Calculated properties

Crystal  Symmetry  System  Functional  Result
Ta2TiC3  P-3m1  on the lattice of Hf2TiC3  PW91  N(E) within ~0.2 eV of EF 0.346 states/eV per atom
trigonal Al6PAs2Sb3  P3m1  (0001) biaxial strain, ε = +2.25%  PET-OMat-S (machine-learned potential)  E_strain 9.768 meV atom⁻¹; mean in-plane stress σ∥ (positive = tensile) 2.567 GPa
triclinic TiSi2GeO8  P-1  under 4 GPa  r2SCAN  harmonic average of the effective mass of holes over crystal directions 1.452 mₑ
tetragonal ordered Hf0.4Zr0.6O2  I4/mmm  (001) biaxial strain, ε = -0.5%  PBE  atomic volume 11.0 A^3/atom